Simulation summary

derived from AMSET without the carriers' screening of phonons (r2SCAN's bands fitted to HSE06's, with spin-orbit coupling), and from the phonons' Boltzmann equation (r2SCAN) gives InO (I4/mmm, #139) a peak p-type ZT at 600 K with the lattice thermal conductivity scaled from 300 K of 0.050.

derived from AMSET without the carriers' screening of phonons (r2SCAN's bands fitted to HSE06's, with spin-orbit coupling), and from the phonons' Boltzmann equation (r2SCAN+rVV10) gives MgSb2I2 (P-3m1, #164) (temperature: 300) a peak p-type ZT at 600 K with the lattice thermal conductivity scaled from 300 K of 0.21.

derived from AMSET without the carriers' screening of phonons (r2SCAN's bands fitted to HSE06's, with spin-orbit coupling), and from the phonons' Boltzmann equation (r2SCAN) predicts that CdZnO2 (P3m1) has a peak p-type ZT at 600 K with the lattice thermal conductivity scaled from 300 K of 0.090.

derived from AMSET without the carriers' screening of phonons (r2SCAN's bands fitted to HSE06's, with spin-orbit coupling), and from the phonons' Boltzmann equation (r2SCAN) predicts that InMg2LiSb4 (Pc, #7) (temperature: 300) has a peak p-type ZT at 600 K with the lattice thermal conductivity scaled from 300 K of 0.66.

derived from AMSET without the carriers' screening of phonons (r2SCAN's bands fitted to HSE06's, with spin-orbit coupling), and from the phonons' Boltzmann equation (r2SCAN+rVV10) gives CdAlBiTe (R3m) (temperature: 300) a peak p-type ZT at 600 K with the lattice thermal conductivity scaled from 300 K of 0.2.